crystal	symmetry	system	theory	result	observed
AsISr2(11-20) surface	R-3m	9.1 Å thick film	EV93	VBM depth below vacuum 3.19 eV	-
Co4IrRu2Ti	C2/m	Zn-on-Co substitution (Zn_Co) (site 1 of 3), site fraction 1/16	HISS	spin polarization near the Fermi level 13.40 %; largest local magnetic moment (spin contribution) 2.040 Bohr magnetons	-
Mg2SrY(110) surface	P4/mmm	13.9 Å thick film	DFT (r2SCAN)	surface energy γ 0.75 J/m^2	-
SeTeZn2	Cm	neutral Li in an interstitial position (Li_i), supercell of 36 atoms	PBEsol+D3(BJ)	computed largest gap near EF 1.135 eV; computed energy of the lowest unoccupied state relative to the highest occupied state 0.000 eV	undoped ZnSe0.5Te0.5 (alloy, F-43m): band gap = 2.12 eV